Computed values

r²SCAN+rVV10+SOC predicts that Rb2ThCl4IBr in Cm has a calculated band gap of 4.14 eV.
PBEsol0 gives HfSSe in P3m1, no. 156 a calculated direct band gap of 2.530 eV.